a regular O atom near the interface of amorphous Al2O3 on amorphous InGa3Zn2O8, 0.7 Å into the amorphous Al2O3 from interface 1, total charge +1, reaction: O-H → H on another O, sought towards the channel's middle / HSE (remark: one path at one site in one model; not checked against measurements) / back-reaction barrier, Eb,rev: 1.61 eV